Task: estimate the GGA-PBEsol result for TaBiBa₂O₆ [R-3, rhombohedral] (+0.8% (10-10) biaxial strain) (remark: doubtful: the cells may differ in a second way, such as a distortion that only some of them made, so their differences needn't come from the stated change).
Answer: energy relative to the unstrained cell -0.324 meV/atom and mean in-plane stress, positive in tension 0.664 GPa

Task: estimate the rigid-ion Morse (force field) result for ordered Sn₀.₂₅Ge₀.₅Si₀.₂₅O₂ [Pmmm, orthorhombic] (uniaxially strained by -2% along [010]).
Answer: energy relative to the unstrained cell 4.968 meV/atom and uniaxial stress, positive in tension -8.314 GPa

Task: estimate the GGA-PBE result for SnZnO₃ [R3c, rhombohedral] (uniaxially strained by +1.5% along [0001]).
Answer: energy relative to the unstrained cell 1.354 meV/atom and uniaxial stress, positive in tension 2.688 GPa

Task: estimate the r2SCAN+D3(BJ)-ATM result for ordered Mg₀.₅Zn₀.₅O [C2/m, monoclinic] (uniaxially strained by +3% along [010], zero transverse strain).
Answer: energy relative to the unstrained cell 8.500 meV/atom and uniaxial stress, positive in tension 9.218 GPa

Task: estimate the PET-OMAD-S (machine-learned potential) result for In₂CuLiSe₄ [I-4, tetragonal] (-3.6% (001) biaxial strain).
Answer: energy relative to the unstrained cell 9.894 meV/atom and mean in-plane stress, positive in tension -1.846 GPa

Q: What does GFN1-xTB (tight binding) give for an atomically thin sheet of MoSe₂ (in-plane ε_xx = ε_yy = -1.5%)?
A: The energy relative to the unstrained cell is 4.400 meV/atom and the mean in-plane stress, positive in tension is -1.482 N/m.

Task: estimate the SevenNet-0 (machine-learned potential) result for Ti₅S₈ [C2/m, monoclinic] (ε_biax = +2.4% in the (001) plane, all other strains zero).
Answer: energy relative to the unstrained cell 8.242 meV/atom and mean in-plane stress, positive in tension 2.824 GPa

Q: What does MACE-MPA-0 (machine-learned potential) give for ordered Hf₀.₅Zr₀.₅TiNbN₃ [P3m1, trigonal] (-2.4% (0001) biaxial strain)?
A: The energy relative to the unstrained cell is 14.93 meV/atom and the mean in-plane stress, positive in tension is -9.457 GPa.

Task: estimate the PET-OMat-S (machine-learned potential) result for Fe₂CoO₄ [Fd-3m, cubic] (-3% (001) biaxial strain).
Answer: energy relative to the unstrained cell 12.35 meV/atom and mean in-plane stress, positive in tension -6.163 GPa

Q: What does GGA-PBEsol give for ZnBaOS [Cmcm, orthorhombic] (ε_biax = +3.6% in the (100) plane, all other strains zero)?
A: The energy relative to the unstrained cell is 20.61 meV/atom and the mean in-plane stress, positive in tension is 4.854 GPa.

Task: estimate the SevenNet-l3i5 (machine-learned potential) result for ScAlO3 [Cm] (-1.6% uniaxial strain along [100]).
Answer: energy relative to the unstrained cell 1.237 meV/atom and uniaxial stress, positive in tension -2.216 GPa

Q: What does PET-OMat-S (machine-learned potential) give for hexagonal WC (ε_biax = +1% in the (0001) plane, all other strains zero)?
A: The energy relative to the unstrained cell is 5.728 meV/atom and the mean in-plane stress, positive in tension is 8.474 GPa.